Computed values

crystal; symmetry; case; functional; remark; result
rhombohedral magnesium hafnate (MgHfO3); R-3; holes; r2SCAN + SOC; -; "Seebeck coefficient α for a doping density of 1e+18/cm³ at 300 K 836 uV/K; Seebeck coefficient α for a doping density of 1e+19/cm³ at 300 K 637 uV/K; Seebeck coefficient α for a doping density of 1e+20/cm³ at 300 K 439 uV/K; Seebeck coefficient α for a doping density of 1e+21/cm³ at 300 K 240 uV/K"
monoclinic HfSrSi2O7; C2; -; DFT-r2SCAN; -; "electron–LO-phonon coupling constant αe 2.70; conduction-band polaron binding energy 168 meV; polaron mass for electrons 0.91 m₀; hole Fröhlich parameter αh 6.75; ⟨ħω_LO⟩ 60 meV"
melanothallite (Cu2OCl2); -; -; r2SCAN and HSE06; -; "ε∞ 3.91; lattice contribution to the static dielectric constant 1.92; refractive index (RI) 1.98; birefringence δ 0.086; electronic zero-frequency reflectivity R(0) 0.108; electronic contribution to the polarizability 10.4 Å³ per formula unit"
SrLa2Fe2O7; I4mm; -; r2SCAN+U and HSE06; -; "elastic constant C11 278 GPa; elastic constant C12 96.8 GPa; elastic constant C13 112 GPa; elastic constant C33 266 GPa; elastic constant C44 82.3 GPa; elastic constant C66 83.7 GPa"
cubic cesium cadmium chloride; -; -; r2SCAN+rVV10; without LO-TO splitting; maximum zone-center phonon frequency (no LO-TO splitting) 246 cm^-1
In3AlSb4; I-42m; holes; r2SCAN + SOC; The undoped crystal's own electrons and holes change the coefficient by 10 μV/K or more up to 10¹⁸ per cm³ at 600 K and up to 10¹⁹ at 900 K, and the second set's often at heavier doping and lower temperature too. Those values, of which some even have their sign reversed, hang on the gap, and on giving electrons and holes the same relaxation time. r2SCAN usually makes a gap too narrow. HSE06 gives these bands a gap of 0.64 eV; "maximum PF/τ at 300 K 4.6 ×10¹⁰ W/(m K² s); maximum PF/τ at 600 K 14 ×10¹⁰ W/(m K² s); maximum PF/τ at 900 K 31 ×10¹⁰ W/(m K² s)"
hexagonal Sn3Ba; P63/mmc; -; PBEsol + SOC; -; "λep 0.58; Σλ_ν/λ for the three lowest phonon branches (ν = 1–3) 28 %; Tc 1.2 K; anisotropic Tc 1.2 K; McMillan Tc 1.4 K; Allen–Dynes Tc 1.4 K"
monoclinic TiYSi2O7; C2; -; r2SCAN+U and HSE06; -; "highest electromechanical coupling k² in the thickness-shear mode 10.3 %; maximum effective transverse piezoelectric coefficient e31,f 0.84 C m⁻²; maximum energy harvesting figure of merit 7.2 GPa"
orthorhombic Y2SrGeN4; Cmcm; -; r2SCAN + SOC; -; "undoped conductivity σ along lattice vector a divided by scattering time τ at 900 K 0.0027 ×10¹⁸ per Ω m s; undoped conductivity σ along lattice vector b divided by scattering time τ at 900 K 0.00078 ×10¹⁸ per Ω m s; relaxation-time-normalized electrical conductivity of the undoped crystal parallel to the c axis at 900 K 0.00044 ×10¹⁸ per Ω m s"
monoclinic sodium stannate (Na2SnO3); C2/c; -; DFT-r2SCAN; -; highest LO frequency of the IR-active modes 605 cm^-1
orthorhombic SnCdCu2Se2S2; Fmm2; at T = 300 K; DFT-r2SCAN; -; "phonon thermal conductivity along the a axis 5.4 W/m·K; b-axis lattice thermal conductivity 5.4 W/m·K; κL,c 4.3 W/m·K"
tetragonal BiOSe; I4/mmm; holes; r2SCAN + SOC; The undoped crystal's own electrons and holes change the coefficient by 10 μV/K or more up to 10¹⁹ per cm³ at 600 K and up to 10²⁰ at 900 K, and the second set's often at heavier doping and lower temperature too. Those values, of which some even have their sign reversed, hang on the gap, and on giving electrons and holes the same relaxation time. r2SCAN usually makes a gap too narrow. HSE06 gives these bands a gap of 0.86 eV; "Seebeck coefficient α for a doping density of 1e+18/cm³ at 300 K 674 uV/K; Seebeck coefficient α for a doping density of 1e+19/cm³ at 300 K 476 uV/K; Seebeck coefficient α for a doping density of 1e+20/cm³ at 300 K 282 uV/K; Seebeck coefficient α for a doping density of 1e+21/cm³ at 300 K 105 uV/K"
Ag2GeS3; Imm2; -; DFT-r2SCAN; -; "mean onsite force constant of the silver atoms 45 N/m; mean onsite force constant of the germanium atoms 218 N/m; mean onsite force constant of the sulfur atoms 130 N/m"
hexagonal AlTa3C2; P63/mmc; aluminum 2p core state, reference: aluminium, in space group 225; DFT-r2SCAN; -; "binding energy relative to the Fermi level 72.52 eV; core-level shift -0.18 eV; initial-state contribution to the core-level shift -0.52 eV; final-state contribution to the core-level shift 0.34 eV"
monoclinic Y2Te4O11; C2/c; at T = 300 K; DFT-r2SCAN; -; "κ-weighted median phonon group velocity for transport along the least conductive direction 1.6 km s⁻¹; κ-weighted median phonon lifetime for transport along the least conductive direction 13 ps"
CaAg2Te2; P-3m1; -; r2SCAN+rVV10; -; "Ag c-axis RMS displacement at 298 K 0.151 Å; u_rms,⊥c(Ag, 298 K) 0.171 Å; Ca c-axis RMS displacement at 298 K 0.136 Å; u_rms,⊥c(Ca, 298 K) 0.129 Å; Te c-axis RMS displacement at 298 K 0.117 Å; u_rms,⊥c(Te, 298 K) 0.122 Å"